Calculated properties

| formula | space group | system | method | electron affinity χ [eV] |
|---|---|---|---|---|
| Ca₂V₂O₇(110) slab | P1̄ | terminated by 2 O, with Ca beneath, from the bulk band edges | DFT-HSE06 | 3.68 |
| Al₂AsP(001) slab | I4̄2d | terminated by half a plane of Al, with AsP beneath, from the bulk band edges | DFT-HSE06 | 3.70 |
| SiB₃(011) slab | Imma | terminated by 2 B, with SiB₃ beneath, from the bulk band edges | DFT-HSE06 | 4.53 |
| CaNiCoF₆(110) slab | P4₂nm | terminated by 2 F, with F beneath, from the bulk band edges | r2SCAN+U | 3.26 |
| Zr₆O₁₁(100) slab | Pmm2 | terminated by ZrO₂ (out of Zr₃O₆), with Zr₃O₅ beneath, from the bulk band edges | DFT-HSE06 | 2.24 |
| Mg₃HgTe₄(100) slab | P4̄3m | terminated by half a plane of Mg, with 2 Te beneath, from the bulk band edges | DFT-HSE06 | 4.75 |
| NiGa₂SnO₆(112̄0) slab | R3 | O-terminated, with O and O beneath, from the bulk band edges | r2SCAN+U | 5.65 |
| La2CF2 | P-3m1 | (0001) surface, ending in F over La, from the bulk band edges | DFT-r2SCAN | 2.40 |